Calculated properties

formula  case  functional  remark  result
bare Co(0001) surface  surface Co atom (bonded to 9 Co, and to Co of the adsorbate; 0.1 Å below the adsorbate-free surface's top heavy atom; one of 2 alike) beside intact adsorbed CoCp2, adsorbed at a surface density of 1.19 × 10¹⁴ per cm²  r2SCAN ΔSCF on r2SCAN+rVV10 geometries  its lab check passed, but had no case like this; partly dissociated, with a bond stretched by over 18%; at best metastable, as a reacted form is lower; about the mean of a spin-split line  ΔEB(Co 2p3/2) relative to the substrate line 0.09 eV; ΔBE_initial(Co 2p3/2) vs. substrate peak 0.07 eV; core-hole screening contribution to the Co 2p3/2 BE shift relative to the substrate signal 0.02 eV
CoSi2(111) without adsorbates, its outer trilayer consisting of one Co plane between two Si planes  surface Co atom (bonded to 7 Si, and to P of the adsorbate; 2.0 Å below the adsorbate-free surface's top heavy atom) beside reacted PCl3 (split into P (on Co and Si), 2 × Cl (on Si) and Cl (on Co and Si)), adsorbed at a surface density of 0.91 × 10¹⁴ per cm²  r2SCAN ΔSCF on r2SCAN+rVV10 geometries  its lab check passed, but had no case like this; other products may be lower  ΔEB(Co 2p3/2) relative to the substrate line -0.04 eV; ΔBE_initial(Co 2p3/2) vs. substrate peak 0.33 eV; core-hole screening contribution to the Co 2p3/2 BE shift relative to the substrate signal -0.37 eV
dried a-SiO2 with strained, exposed Si atoms and 1.4 free OH groups per nm²  Co atom (bonded to 7 C, and to Si of the surface) of intact adsorbed CoCp(CO)2, adsorbed at a surface density of 0.69 × 10¹⁴ per cm²  r2SCAN ΔSCF on r2SCAN+rVV10 geometries  not checked against measurements; one small patch, and a learned potential made the glass; the surface is metastable, as it has a lower form; at best metastable, as a reacted form is lower; less sure for a transition metal in a compound  core-level cobalt 2p3/2 binding-energy shift relative to Co bonded to 7 C in gaseous CoCp(CO)2 1.14 eV; initial-state part of the Co 2p3/2 shift (relative to Co bonded to 7 C in gaseous CoCp(CO)2) 2.11 eV; final-state (screening) part of the Co 2p3/2 shift (relative to Co bonded to 7 C in gaseous CoCp(CO)2) -0.97 eV
β-Si3N4 (0001) surface without adsorbates  Co atom (bonded to 7 C, and to Si of the surface) of intact adsorbed CoCp(CO)2, adsorbed at a surface density of 0.67 × 10¹⁴ per cm²  PBEsol ΔSCF on r2SCAN+rVV10 geometries  not checked against measurements; the surface is metastable, as it has a lower form; less sure for a transition metal in a compound  core-level cobalt 2p3/2 binding-energy shift relative to Co bonded to 7 C in gaseous CoCp(CO)2 -0.63 eV
pristine AlN(10-10)  Co atom (in C12H10Co2O6; bonded to 6 C) of reacted dicobalt hexacarbonyl tert-butylacetylene (rearranged), adsorbed at a surface density of 0.59 × 10¹⁴ per cm²  HSE06 ΔSCF on r2SCAN+rVV10 geometries  not checked against measurements; other products may be lower; less sure, as electrons probably drifted into a level that the hole pulls down; less sure for a transition metal in a compound  core-level Co 2p3/2 binding-energy shift (relative to Co bonded to 5 C and Co in gaseous CCTBA) -0.50 eV